Al3PAs2 (I-4m2, no. 119) by MN15 -> calculated electronic band gap 3.24 eV
yttrium cobalt silver oxide Y2CoAgO6 (R-3, no. 148), on the lattice of Y2CoCuO6 by evGW@r2SCAN (remark: doubtful) -> calculated electronic band gap 0.82 eV
Mg2CdZnS4 (Cm), at 3 GPa by hybrid DFT (HSE06) -> calculated electronic band gap 3.40 eV
HMgOF (Pmn21, no. 31) by SCAN0 -> calculated electronic band gap 8.12 eV
In4SiS4 (Cc, no. 9), +2% uniaxial strain along [010] by hybrid DFT (HSE06) -> calculated electronic band gap 0.93 eV
HfTiSi2C4 (P3m1) by DFT (LDA) -> calculated electronic band gap 0.94 eV
In2SnBr2I4 (C2/m, no. 12) by DFT (PBEsol) -> calculated electronic band gap 0.19 eV
Cu2SnGeO6 (Pmm2, no. 25) by DFT (LDA) -> calculated electronic band gap 0.00 eV